Calculations on La substituting for Si in ordered Ge0.25Si0.75 (P-4m2) (ordered alloy, 2g site coordinated by 2 Si and 2 Ge, mean distance 2.38 Å) with r2SCAN with HSE06 band edges (remark: a charge may not be stable; this method missed its lab check on levels) yield a zero phonon line (hole capture at charge -1) of 0.60 eV, a relaxation energy (hole capture at charge -1) of 0.16 eV, a mean phonon energy (hole capture at charge -1) of 22 meV, a classical barrier to nonradiative capture (hole capture at charge -1) of 0.30 eV and an emission width at 300 K (hole capture at charge -1) of 0.22 eV.
Calculations on rock-salt LaS (Fm-3m) (r2SCAN structure) with r2SCAN with spin–orbit coupling + Boltzmann transport with a constant mean free path (remark: the same calculation in r2SCAN missed its lab check; without dispersion, so weakly bound layers or chains may lie too far apart) yield an apparent carrier density from the size of the mean Hall coefficient at 295 K of 2.34 ×10²² cm⁻³ and a Hall mobility at 295 K per nm of mean free path of 2.35 cm²/(V s).
With r2SCAN+rVV10, we obtain for SiCl4 on the 2×1 Ge(100) surface, each dimer half OH- and half H-terminated, with the OH ends all on one side of the row (undissociated, 0.78 molecules/nm²) (remark: at best metastable, as a reacted form is lower in r2SCAN+rVV10) a net Bader charge on the adsorbate of 0.00 e and a vacuum level shift on adsorption of 0.72 eV.
Calculations on H2O adsorbed on a full inhibitor layer of bis(dimethylamino)dimethylsilane (bound by SiMe2(NMe2)2 → SiC6H17N2* + ½ H2; 0.7 per nm²) on clean Co(0001) (1.47 nm² of surface per supercell) with rev-vdW-DF2//r2SCAN+rVV10 (remark: r2SCAN+rVV10 missed its lab check on layers' densities and losses) yield a molecular adsorption energy (negative if bound) of -0.39 eV.